With r2SCAN, we obtain for an O atom (bonded to 2 In and 1 Ga; to 2 In and 1 Zn without the defect; 2.69 Å from the defect) at interstitial H (charge -1; as a hydroxyl; nearest metals Ga at 2.3 Å, In at 2.4 Å, Ga at 2.4 Å, Ga at 2.6 Å and In at 3.0 Å) in amorphous InGaZnO4 (remark: not checked against measurements; a learned potential made the glass; metals trap two of the electrons, and in HSE06 such forms are almost never as stable as charge +1; includes a lasting rearrangement of the glass; without the cell's charged background, about 0.2 eV higher per unit of positive charge; with the core hole its sign may differ) a ΔEB(O 1s, initial state) with respect to the pristine-film O average of -0.04 eV and an initial-state contribution to the O 1s binding energy shift, referenced to the same atom with no defect present of 0.37 eV. Calculations on the reaction PhNMe2 → C8H10N* + H* (by C-H scission; PhNMe2 = N,N-dimethylaniline) on clean Ru(0001) surface (supercell area of 1.01 nm²) with RPBE//r2SCAN+rVV10 (remark: r2SCAN+rVV10 missed its lab check on barriers) yield a reaction barrier from the adsorbed state of 0.84 eV and an apparent activation energy relative to the separated reactants of 0.30 eV. Calculations on gas-phase dissociative electron capture by GeH₂(AsH₃) producing the rearrangement ion [GeH(AsH₃)]⁻ and a free H atom with r2SCAN-D4//ωB97X-D3(BJ) (remark: not checked against measurements) yield a 0 K thermochemical threshold energy of 0.22 eV. Calculations on a Zn atom (with a share of the trapped electrons; neighbours O at 1.99, 2.04 and 2.05 Å; nearest metal Zn at 2.37 Å; 2.03 Å from the defect) at interstitial H (charge -1; as a hydroxyl; nearest metals Zn at 2.0 Å, Zn at 2.2 Å, Zn at 2.6 Å, In at 2.6 Å and Zn at 2.7 Å) in non-crystalline In-Zn oxide of metal composition In:Zn = 1:3 with HSE06 on r2SCAN geometries (remark: such values missed their lab check; a learned potential made the glass; it may ionize in a larger cell; metals trap two of the electrons, and in HSE06 such forms are almost never as stable as charge +1) yield a C_Q(⁶⁷Zn) of 18.7 MHz and an EFG asymmetry parameter η of 0.39. Calculations on aqueous [CeF5(OH)]³⁻ (octahedral, doublet) with ωB97M-V/SMD//B3LYP-D4 with no outer waters yield a HOMO level of -6.746 eV, a LUMO level (possibly a diffuse orbital) of 0.750 eV, an implicit solvation energy of -1765.4 kJ/mol and a magnitude of the dipole moment with the center of mass as origin of 1.66 D. Calculations on tetragonal (P42/nmc) Hf0.5Zr0.5O2 with Si on 6.25% of the cation sites (clamped to the polar phase's (111) plane at 0% biaxial strain, in its own lowest orientation, one quasi-random Hf15Zr15Si2O64 cell) with r2SCAN+rVV10 (remark: the tetragonal cell is distorted, and is tetragonal only on average) yield a cell volume divided by the number of cation sites of 33.50 Å3 and a mean in-plane stress (tensile positive) of 1.6 GPa. Calculations on Ir2 cluster on H-terminated Si(111) (one H per top Si atom) (energetically lowest form found, including reactive binding to the surface) with r2SCAN+rVV10 (remark: it reacts with the surface, and a lower structure may well be missing) yield a minimum Ir–Ir distance within the cluster of 2.90 Å, a shortest distance to a surface H atom of 1.59 Å, a μ_spin(cluster), Hirshfeld of 0.0 Bohr magnetons and an adhesion energy from a single-point free-cluster reference at the supported geometry (positive if bound) of 9.54 eV. Calculations on O vacancy near the amorphous SiO₂/amorphous InGaZnO₄ interface (5.9 Å into the amorphous SiO2 from interface 2, total charge 0, reaction: Si-Si + H2 → Si-H + H-Si) with r2SCAN + harmonic transition-state theory (remark: one path at one site in one model; may include a change elsewhere in the stack; only H's modes are counted; no tunnelling; not checked against measurements) yield a deuterium kinetic isotope effect (kH/kD) on the forward rate constant at 125 °C of 1.6, a deuterium kinetic isotope effect (kH/kD) on the forward rate constant at 400 °C of 1.8, a kr,H/kr,D at 125 °C of 2.8 and a kr,H/kr,D at 400 °C of 2.0. With HSE06 on r2SCAN geometries, we obtain for an In atom (neighbours O at 2.09, 2.10, 2.12, 2.15 and 2.20 Å; nearest metal Zn at 2.87 Å; 2.54 Å from the defect) at interstitial H (charge 0; as H on metal; nearest metals Zn at 2.2 Å, In at 2.5 Å, In at 2.6 Å, In at 2.9 Å and Zn at 3.0 Å) in non-crystalline In-Zn oxide of metal composition In:Zn = 1:2 (remark: a learned potential made the glass; the structure isn't a minimum in HSE06; this method's Ga and In couplings were 30 to 70% too small in two measured radicals; the isotropic part lacks core polarization; this form is never the stable one in HSE06) an a_iso(¹¹⁵In) of -105 MHz, a ¹¹⁵In hyperfine coupling tensor principal component (smallest in magnitude) of -101 MHz, a principal ¹¹⁵In hyperfine coupling constant of intermediate magnitude of -105 MHz and a ¹¹⁵In A-tensor principal value (largest by absolute value) of -107 MHz. With r2SCAN with HSE06 band edges, we obtain for P at an interstitial site (Pᵢ) in aluminum arsenide (AlAs) (optimal growth conditions for doping, P at -0.24 eV on a chemical-potential scale where the pure element is 0) (remark: a lower state may be missing; not checked against measurements) a formation energy in the -1 charge state with the Fermi level at the valence band maximum of 4.58 eV. With r2SCAN, we obtain for interstitial O at the intrinsic stacking fault on (111) in cubic platinum (Pt) (space group Fm3̄m, No. 225) (remark: not checked against measurements) an E_seg at the most favorable fault site, negative for attraction to the fault of -0.328 eV. With LDA, we obtain for wurtzite GaN with Li on 12.5% of the cation sites and Hf on 25% of the cation sites (stress-free, one quasi-random Ga30Hf12Li6N48 cell) (remark: not checked against measurements) a piezoelectric coupling coefficient kt^2 of 23.2 %. Calculations on the dissociation of adsorbed SiH₃Cl into adsorbed SiH₂Cl and H on the Si-terminated (111) surface of C54-phase TiSi₂ with 8.8 preadsorbed Si atoms per nm² (A = 1.36 nm²) with optB88-vdW//rev-vdW-DF2 (remark: the same calculation in rev-vdW-DF2 missed its lab check on clean surfaces' barriers) yield an ETS − EIS, with the adsorbed reactant as initial state of 1.03 eV, a reverse barrier referenced to the products adsorbed separately of 1.48 eV and an apparent activation energy relative to the gas-phase reactant of 0.63 eV. With transition-state theory on ωB97M(2)//PBE0-D3(BJ), we obtain for the gas-phase reaction La(iPr-amd)3 + H2O → La(OH)(iPr-amd)2 + HiPr-amd (iPr-amd: N,N'-diisopropylacetamidinato) (remark: not checked against measurements; the saddle lies below the separated products; the reactants first form a complex; the barrier from the reactants' complex may be much higher) a log10 of the rate per molecule in s⁻¹ at a co-reactant partial pressure of 100 Pa and 300 °C of 6.7 and a log10 of the rate per molecule in s⁻¹ at a co-reactant partial pressure of 100 Pa and 400 °C of 5.9. With CCSD(T)//ωB97X-D3(BJ), we obtain for the gas-phase dissociative ionization e⁻ + Si(O)HMe → Si(O)Me⁺ + H + 2 e⁻ (remark: not checked against measurements) a 0 K thermochemical threshold energy of 11.72 eV. Calculations on gaseous Mo(CNMe) (name: (methyl isocyanide)molybdenum) with ωB97X-D3(BJ) (remark: a ground state's spin is unsure) yield a centre-to-ligand Mo–C distance of 1.919 Å. Calculations on an ordered monolayer of the thiol C12H23F3S (R-SH → RS* + ½ H2, R = 12,12,12-trifluorododecyl) on bare Co(0001) surface with rev-vdW-DF2 (remark: this kind of calculation missed its lab check) yield a grafting density σ with minimum energy per molecule (σ = 3.17, 3.81 or 4.76) of 3.17 molecules/nm². Calculations on the reaction Si2H6* + Cl* → SiH3SiH2* + HCl* on Sc/Si-terminated ScSi(010) (axes c < a < b) with optB88-vdW//rev-vdW-DF2 (remark: the same calculation in rev-vdW-DF2 missed its lab check; the program warned about an electronic state; a reactant or product has no intact minimum) yield a ΔE‡ from the separately adsorbed reactants of 2.85 eV. With HSE06, we obtain for S on W's site in free-standing monolayer WS2 (2H) under 4% biaxial tension (remark: such values missed their lab check) a (+1/0) defect level above the top of the valence band of -0.20 eV, a (+1/0) defect level below the bottom of the conduction band of 1.58 eV and a Fermi-level position of the +1/0 charge-state transition, with the vacuum level as zero of -6.09 eV. Calculations on the forward reaction of the aqueous equilibrium H₂O₂ + [B(OH)₃(OOH)]⁻ ⇌ H₂O + [B(OH)₂(OOH)₂]⁻ (undissociated species, c = 1 mol/L, pure H2O as implicit solvent only) with ωB97M-V/SMD//B3LYP-D4 (remark: checked against only a few measurements) yield a free-energy change ΔG from reactants to products at 25 °C of -10.0 kJ/mol and a change in electronic energy on reaction of -20.3 kJ/mol. Calculations on a neutral In atom interacting with a neutral Re atom in vacuum (lowest state found, referenced to the free atoms) with scalar-relativistic Hartree-Fock (remark: not checked against measurements) yield an interaction energy at a separation of 0.9 Å of 448.8 eV and an interaction energy at a separation of 1 Å of 283.3 eV. With PBEsol, we obtain for polar orthorhombic (Pca21) ZrO2 with Ce on 6.25% of the cation sites ((111) film at +3% biaxial strain, one quasi-random Zr30Ce2O64 cell, single domain, axis 1 the long one and 3 along the polarization as counted from fluorite) (remark: not checked against measurements) a stiffness tensor element c44 of 64 GPa, a stiffness tensor element c55 of 27 GPa and a stiffness tensor element c66 of 69 GPa. Calculations on a pseudomorphic W overlayer on TiN(111) with a complete O layer occupying the next N lattice sites (θ = 2 ML) with r2SCAN+rVV10 (remark: an idealized termination) yield a Φ of 4.45 eV, a shortest interfacial bond length to substrate O of 2.16 Å, a Bader partial charge per atom in the first layer of 0.34 e, a magnitude of the topmost atomic layer's Hirshfeld magnetic moment per atom (spin only) of 0.00 Bohr magnetons and a first moment of the top layer's d-projected DOS relative to EF of 0.26 eV. With RPBE//r2SCAN+rVV10, we obtain for the reaction N (adatom) + Sb (top layer) → N (top layer) + Sb (adatom) (an adatom's exchange into the top layer) on clean Si(001)-2×1, with its top layer of Sb (2.36 nm² cell) (remark: not checked against measurements) a ΔE_rxn of -2.17 eV.